DFT results

DFT-r2SCAN run on Y2Cu3Au (space group Fmmm, orthorhombic), 197Au Mössbauer spectroscopy finished: quadrupole splitting (Au) = 3.50 mm/s, field gradient Vzz (Au) = 32.9 ×10²¹ V/m², field gradient's asymmetry (Au) = 0.05
DFT-r2SCAN run on SrIrGe (space group P63/mmc, hexagonal), 193Ir Mössbauer spectroscopy finished: quadrupole splitting (Ir) = 2.05 mm/s, field gradient Vzz (Ir) = 13.3 ×10²¹ V/m², field gradient's asymmetry (Ir) = 0.00
DFT-r2SCAN run on LaEuIr2B2N2 (space group P4mm, tetragonal), 193Ir Mössbauer spectroscopy finished: quadrupole splitting (Ir) = 6.63 mm/s, field gradient Vzz (Ir) = 43.0 ×10²¹ V/m², field gradient's asymmetry (Ir) = 0.00
DFT-r2SCAN run on CaTiIr2Ga (space group I-4m2, tetragonal), 193Ir Mössbauer spectroscopy finished: quadrupole splitting (Ir) = -3.28 mm/s, field gradient Vzz (Ir) = -19.7 ×10²¹ V/m², field gradient's asymmetry (Ir) = 0.70
DFT-r2SCAN run on TaIrB3 (space group Cmcm), 193Ir Mössbauer spectrum finished: quadrupole splitting (Ir) = -1.79 mm/s, field gradient Vzz (Ir) = -10.7 ×10²¹ V/m², field gradient's asymmetry (Ir) = 0.74
r2SCAN+rVV10 run on Ba2IrSbN (space group P4/mmm, tetragonal), 193Ir Mössbauer spectroscopy finished: quadrupole splitting (Ir) = -10.02 mm/s, field gradient Vzz (Ir) = -65.0 ×10²¹ V/m², field gradient's asymmetry (Ir) = 0.00
DFT-r2SCAN run on La3IrAu (space group P-1), 193Ir Mössbauer spectrum finished: quadrupole splitting (Ir) = -2.23 mm/s, field gradient Vzz (Ir) = -13.7 ×10²¹ V/m², field gradient's asymmetry (Ir) = 0.61
DFT-r2SCAN run on Mg2IrIn (space group P63/mmc, hexagonal), 193Ir Mössbauer spectroscopy finished: quadrupole splitting (Ir) = 1.09 mm/s, field gradient Vzz (Ir) = 7.05 ×10²¹ V/m², field gradient's asymmetry (Ir) = 0.00
DFT-r2SCAN run on ScIrGa2 (space group Cmcm, orthorhombic), 193Ir Mössbauer spectroscopy finished: quadrupole splitting (Ir) = 2.01 mm/s, field gradient Vzz (Ir) = 12.7 ×10²¹ V/m², field gradient's asymmetry (Ir) = 0.37
DFT-r2SCAN run on Co4IrS8 (space group C2/m, monoclinic), 193Ir Mössbauer spectroscopy finished: quadrupole splitting (Ir) = 1.12 mm/s, field gradient Vzz (Ir) = 7.08 ×10²¹ V/m², field gradient's asymmetry (Ir) = 0.42
DFT-r2SCAN run on RhAuGa4 (space group Imma, orthorhombic), 197Au Mössbauer spectroscopy finished: quadrupole splitting (Au) = -1.23 mm/s, field gradient Vzz (Au) = -11.6 ×10²¹ V/m², field gradient's asymmetry (Au) = 0.06
DFT-r2SCAN run on Sr3Au6Ge2Si (space group P-3m1, trigonal), 197Au Mössbauer spectroscopy finished: quadrupole splitting (Au) = -3.72 mm/s, field gradient Vzz (Au) = -35.1 ×10²¹ V/m², field gradient's asymmetry (Au) = 0.03